Task: estimate the transition-state theory on r²SCAN+rVV10 result for the reaction BuSH → SBu* + H* (by S-H scission, opening one of the surface's Si-O bonds; BuSH = butanethiol) on fluorine-functionalized amorphous SiO2 at a coverage of 4.1 F/nm² (1.45 nm² periodic slab, gas held at 10 Pa) (remark: this method missed its lab check on sticking probabilities; an unconfirmed saddle; one patch of a glass that a learned potential made; the product can fall back, so it assumes a further step that takes 1 s; the slab has a lower form; with estimated vibrations).
Answer: log10 of the net rate per site in s⁻¹, ignoring competing reactions (150 °C) -13.2, log10 of the net rate per site in s⁻¹, ignoring competing reactions (250 °C) -12.4, log10 of the net rate per site in s⁻¹, ignoring competing reactions (350 °C) -12.5 and log10 of the net rate per site in s⁻¹, ignoring competing reactions (450 °C) -12.5

Task: estimate the r²SCAN+rVV10 result for one layer of pseudomorphic Ag on Mo(110) (remark: the clean slab's structure differs between functionals; the added element's arrangement is assumed).
Answer: work function 4.5 eV

Task: estimate the HISS result for an O dangling bond (backed by three Hf) near the interface of amorphous HfO2 on monolayer MoS2 (1.5 Å into the amorphous HfO2 from interface 2, Fermi level at the VBM of monolayer MoS2, against H2 molecules) (remark: one site in one model; not checked against measurements).
Answer: formation energy from the H-passivated site (charge 0) 2.83 eV and formation energy from the H-passivated site (charge -1) 3.23 eV

Task: estimate the r2SCAN meta-GGA result for polar orthorhombic ZrO2 (space group 29) with cation-site Sc at 6.25% and compensating O vacancies on 1.56% of the O sublattice (one Zr30Sc2O63 quasi-random supercell as a single-domain (001) film, equibiaxial strain of -2%, Voigt axes set with 1 on the long axis and 3 on the polarization vector counted from the fluorite structure) (remark: not checked against measurements; functionals disagree widely).
Answer: piezoelectric constant e33 -0.55 C/m²

Task: estimate the r²SCAN+rVV10//rev-vdW-DF2 result for breakdown of Ir(C2H4)Cl2 already adsorbed on iridium (111) into IrCl2* and C2H4* (remark: the same calculation in rev-vdW-DF2 missed its lab check).
Answer: activation barrier from the adsorbed reactant 0.50 eV

Q: What does ωB97M-V//ωB97X-D3(BJ) give for the gas-phase dissociation TaF5(OH2)⁺ (rearranged) → TaF4(OH2) + F⁺ (remark: not checked against measurements)?
A: The dissociation energy at 0 K is 11.77 eV.

Q: What does B2GP-PLYP-D3(BJ)//ωB97X-D3(BJ) give for the gas-phase dissociative electron attachment e⁻ + CuCp(PMe3) → CuCp⁻ + PMe3 (remark: not checked against measurements; a structure keeps a stray imaginary mode)?
A: The thermochemical threshold energy at 0 K is 1.64 eV.

Task: estimate the r²SCAN+rVV10 result for the etch step (*Si)2SiF2 + F(g) → (*Si)SiF3 + *Si• (F• breaking the Si-Si back bond; once the site has reacted with 1 HF) on Si(100) 2×1 with both atoms of every dimer bearing one H (cell area 1.18 nm²) (remark: this method missed its lab check on barriers; no saddle was found; semilocal DFT tends to lower or remove radicals' barriers; the path was followed in a higher electronic state).
Answer: activation barrier (from the start of the path) 0.00 eV

Q: What does PBE0-D3(BJ)//ωB97X-D3(BJ) give for the gas-phase dissociative ionization e⁻ + SiH2(iPr) → SiH(iPr) + H⁺ + 2 e⁻ (remark: not checked against measurements)?
A: The thermochemical threshold energy at 0 K is 16.53 eV.

Task: estimate the r2SCAN meta-GGA result for an In atom (bonded to 4 O at 2.02 to 2.18 Å) in a-InGaZnO (In:Ga:Zn = 5:1:3) (melt-quench model no. 3, without defects) (remark: such values missed their lab check, which had only other elements; a learned potential made the glass).
Answer: quadrupole coupling C_Q of ¹¹⁵In -285 MHz and field-gradient asymmetry η 0.68

Q: What does HSE06 (relaxed in HSE06) give for a V_O filled by two H in amorphous In-Ga-Zn-O, In:Ga:Zn = 3:2:1 (Fermi energy set to the CBM, with respect to ½O2 and ½H2) (remark: a learned potential made the glass; not checked against measurements)?
A: The standard deviation over sites of the formation energy (charge +2) is 0.42 eV and the standard deviation over sites of the formation energy (charge 0) is 0.36 eV.

Q: What does r²SCAN+rVV10 with HSE06 band edges give for a P-for-Mo substitution in 2H-MoS2 (P63/mmc) (growth conditions chosen to minimise the dopant's formation energy, chemical potentials of -0.33 eV (P) and -2.66 eV (Mo) referenced to the elements) (remark: not checked against measurements)?
A: The formation energy with Fermi level at valence band top (charge +1) is 3.09 eV, the formation energy with Fermi level at valence band top (charge 0) is 3.03 eV, the formation energy with Fermi level at valence band top (charge -1) is 3.45 eV, the formation energy with Fermi level at valence band top (charge -2) is 5.05 eV, the formation energy with Fermi level at valence band top (charge -3) is 6.97 eV and the formation energy with Fermi level in mid gap is 2.71 eV.

Task: estimate the optB88-vdW//rev-vdW-DF2 result for the reaction SiC* → C* + Si* on Si-terminated CoSi2(111) (remark: not checked against measurements; the surface itself rearranges).
Answer: reaction energy (each species adsorbed separately) 0.48 eV

Task: estimate the r2SCAN meta-GGA result for interstitial Bi in amorphous Si3N4 (charge state -1, averaged over the lowest-energy site in each cell) (remark: this method missed its lab check; a learned potential made the glass; the guest binds to a flaw of the glass in some cells).
Answer: distance from Bi to its nearest atom 2.29 Å

Task: estimate the r²SCAN+rVV10//rev-vdW-DF2 result for Cl loss from SiCl4* to give SiCl3* and Cl* on the Si-terminated (210) facet of TiSi (axis convention b < c < a) (remark: the same calculation in rev-vdW-DF2 missed its lab check).
Answer: activation barrier from the adsorbed reactant 0.41 eV and energy of the transition state relative to the gas-phase reactant -0.17 eV

Task: estimate the HSE06 hybrid DFT result for wurtzite AlN doped with La (16.7% of all cation sites), with the dopants restricted to alternating c-planes (relaxed lattice, Al40La8N48 simulation cell) (remark: this method missed its lab check).
Answer: computed band gap (counting any defect levels) 3.2 eV

Task: estimate the DD-PBE0 result for nitrogen incorporated in place of oxygen in a low-density amorphous InGaZnO4 network (mass density 4.75 g/cm³) (O site, original bond lengths 1.84 Å (Ga), 2.04 Å (In), 2.11 Å (In), Fermi energy at the CBM, relative to ½N2 and ½O2) (remark: a learned potential made the glass; not checked against measurements, and a related check on crystals missed; one site in one model).
Answer: formation energy (charge +1) 7.09 eV and formation energy (charge -1) 3.46 eV

Task: estimate the ωB97M-V/SMD//B3LYP-D4 with 12 explicit outer waters result for the [Al(C2O4)3]³⁻ trianion in the aqueous phase (octahedral, singlet, ligand bound by 6 carboxyl O; ligand, in any protonation state: oxalate).
Answer: total intrinsic atomic orbital charge on the outer waters -0.60 e

Task: estimate the r²SCAN+rVV10 result for a free-standing (100) film of 6 cation layers cut from monoclinic (P21/c) Hf0.5Zr0.5O2 (Hf and Zr in alternate planes, with 1 × (O replaced by NH) on each face per 27 Å² cell) (remark: not checked against measurements).
Answer: change from the bulk in the spacing between cation layers 1 and 2 (counted from the surface, mean of both faces) -5.3 %, change from the bulk in the spacing between cation layers 2 and 3 (counted from the surface, mean of both faces) -0.2 % and change from the bulk in the spacing between cation layers 3 and 4 (counted from the surface, mean of both faces) -0.2 %

Task: estimate the rev-vdW-DF2 result for CH3NCH on the Al-terminated (110) surface of Al3Ti.
Answer: shortest bond from adsorbate C to surface Al 1.95 Å, shortest bond from adsorbate C to surface Ti 2.46 Å, shortest bond from adsorbate N to surface Al 1.90 Å, shortest bond from adsorbate N to surface Ti 2.49 Å, C-H bond length within the adsorbate 1.10 Å and longest C-N bond length within the adsorbate 1.47 Å

Q: What does transition-state theory on RPBE give for an iridium adatom on cobalt (10-10) (remark: the same calculation in r2SCAN+rVV10 missed its lab check on barriers; only a scale, as the barrier is under 3 kT)?
A: The rate per path of hopping in the easiest direction (100 °C) is 1.6e+11 s⁻¹, the rate per path of hopping in the easiest direction (250 °C) is 3.5e+11 s⁻¹ and the rate per path of hopping in the easiest direction (400 °C) is 5.3e+11 s⁻¹.

Q: What does scalar-relativistic CCSD(T) give for a free pair of neutral silicon and scandium atoms (zero of energy at infinitely separated atoms, lowest electronic state obtained) (remark: not checked against measurements)?
A: The interaction energy (0.45 Å apart) is 910.0 eV, the interaction energy (0.5 Å apart) is 676.4 eV, the interaction energy (0.6 Å apart) is 404.2 eV, the interaction energy (0.7 Å apart) is 263.5 eV, the interaction energy (0.8 Å apart) is 179.3 eV and the interaction energy (0.9 Å apart) is 118.8 eV.

Task: estimate the r2SCAN meta-GGA result for an In atom (bonded to 5 O; to 6 O without the defect; 2.22 Å from the defect) at an O vacancy (charge +2; the missing O was bonded to 4 In; nearest metals In at 2.0 Å, In at 2.2 Å, In at 2.3 Å, In at 3.0 Å and Ga at 3.2 Å) in amorphous InGaO_x (In/Ga = 3/1) (remark: such values missed their lab check, which had only other elements; a learned potential made the glass).
Answer: quadrupole coupling C_Q of ¹¹⁵In -138 MHz and field-gradient asymmetry η 0.71

Task: estimate the r2SCAN meta-GGA result for an O atom (bonded to 1 Ga and 2 Zn; 2.93 Å from the defect) at an O vacancy (charge 0; the missing O was bonded to 2 Ga and 1 Zn; nearest metals Ga at 1.6 Å, Ga at 1.7 Å, Zn at 1.8 Å, Ga at 3.7 Å and Zn at 3.9 Å) in a-InGaZnO (In:Ga:Zn = 1:3:2) (remark: not checked against measurements; a learned potential made the glass; with the core hole its sign may differ).
Answer: initial-state O 1s binding-energy shift (relative to its element's mean in the defect-free film) -0.68 eV and initial-state O 1s binding-energy shift (relative to the same atom without the defect) 0.03 eV